Formula & System & Method & Remark & Quadrupole coupling C_Q of ¹⁷O [MHz] \\
\hline
amorphous InGaZnO4 & O atom (bonded to 1 Ga and 2 Zn; 3.39 Å from the defect) at interstitial H (charge +1; as a hydroxyl; nearest metals Ga at 2.4 Å, Ga at 2.5 Å, Zn at 2.7 Å, Ga at 3.0 Å and Ga at 3.1 Å) & HSE06 on r2SCAN geometries & such values missed their lab check; a learned potential made the glass & 5.69 \\
a-Ga2O3 & O atom (bonded to 3 Ga; 2.94 Å from the defect) at an O vacancy holding one H (charge -1; as H on metal; the missing O was bonded to 3 Ga; nearest metals Ga at 1.3 Å, Ga at 1.8 Å, Ga at 2.5 Å, Ga at 3.0 Å and Ga at 3.1 Å) & HSE06 on r2SCAN geometries & such values missed their lab check; a learned potential made the glass; metals trap two of the electrons, and in HSE06 such forms are almost never as stable as charge +1 & 5.32 \\
amorphous In-Zn-O with In:Zn = 1:1 & O atom (bonded to 3 In and 1 Zn; 3.86 Å from the defect) at interstitial H (charge -1; as a hydroxyl; nearest metals Zn at 2.4 Å, Zn at 2.6 Å, Zn at 2.7 Å, Zn at 2.7 Å and Zn at 2.9 Å) & LAK on r2SCAN geometries & such values missed their lab check; a learned potential made the glass; it may ionize in a larger cell; metals trap two of the electrons, and in HSE06 such forms are almost never as stable as charge +1; includes a lasting rearrangement of the glass & -1.95 \\
amorphous Ga-Zn oxide (Ga:Zn = 2:1) & O atom (bonded to 3 Ga; 3.45 Å from the defect) at interstitial H (charge -1; as a hydroxyl; nearest metals Ga at 2.4 Å, Zn at 2.4 Å, Ga at 2.7 Å, Ga at 2.9 Å and Ga at 2.9 Å) & LAK on r2SCAN geometries & such values missed their lab check; a learned potential made the glass; metals trap two of the electrons, and in HSE06 such forms are almost never as stable as charge +1; includes a lasting rearrangement of the glass & 5.11 \\
amorphous In-Ga-Zn-O (In:Ga:Zn = 1:2:1) & O atom (bonded to 2 In and 2 Ga at 1.86 to 2.41 Å), defect-free, quenched sample 2 & HSE06 on r2SCAN geometries & such values missed their lab check; a learned potential made the glass & -1.64 \\
amorphous In-Ga-Zn-O (In:Ga:Zn = 2:1:3) & O atom (bonded to 3 In and 1 Ga; 3.50 Å from the defect) at interstitial H (charge -1; as a hydroxyl; nearest metals Zn at 2.4 Å, Ga at 2.5 Å, In at 2.7 Å, In at 2.7 Å and In at 2.7 Å) & HSE06 on r2SCAN geometries & such values missed their lab check; a learned potential made the glass; metals trap two of the electrons, and in HSE06 such forms are almost never as stable as charge +1; includes a lasting rearrangement of the glass; the sign means little, as η is near 1 & 3.04 \\
amorphous In-Ga-Zn oxide (In:Ga:Zn = 2:2:1) & O atom (bonded to 2 In and 2 Ga; 3.56 Å from the defect) at interstitial H (charge -1; as H on metal; nearest metals Zn at 1.6 Å, In at 2.3 Å, In at 2.6 Å, Ga at 3.4 Å and In at 3.6 Å) & HSE06 on r2SCAN geometries & such values missed their lab check; a learned potential made the glass; usually not the lowest form at this charge; the sign means little, as η is near 1 & -2.70 \\
amorphous In-Zn-O with In:Zn = 1:3 & O atom (bonded to 1 In and 3 Zn; 3.78 Å from the defect) at interstitial H (charge +1; as a hydroxyl; nearest metals Zn at 2.3 Å, In at 2.7 Å, Zn at 2.7 Å, Zn at 2.8 Å and In at 2.8 Å) & LAK on r2SCAN geometries & such values missed their lab check; a learned potential made the glass & -1.41 \\